Calculated properties

Formula, Symmetry, System, Functional, Result, observed
hafnium molybdenum rhenium sulfide (HfMo2ReS8), P3m1, -1.5% uniaxial strain along [0001], PBE+D3(BJ), cell parameter a 3.258 Å; length of lattice vector c 23.42 Å; mass per unit volume 6.269 g cm⁻³; mean NN distance 2.432 Å; shortest S–neighbor distance in the first coordination shell 2.387 Å; first-shell S bond distance (max.) 2.503 Å, -
cobalt, Fm-3m, -, DFT-PBEsol, cell parameter a 3.464 Å; mass per unit volume 9.415 g cm⁻³; mean NN distance 2.450 Å, "a = 3.55 Å (β, fcc), density = 8.8 g/cm³ (fcc, 298 K)"
Co2GeSi, P21, -, DFT-PBEsol, cell parameter a 4.485 Å; b 4.486 Å; length of lattice vector c 4.496 Å; mass per unit volume 8.026 g cm⁻³; mean NN distance 2.327 Å; lattice parameter β (conventional cell) 90.54 degrees, -
Hf2TiVN4, P4mm, at 2 GPa, DFT (r2SCAN), cell parameter a 3.090 Å; length of lattice vector c 8.752 Å; mass per unit volume 10.17 g cm⁻³; mean NN distance 2.074 Å; shortest Hf–neighbor distance in the first coordination shell 2.074 Å; first-shell Hf bond distance (max.) 2.362 Å, -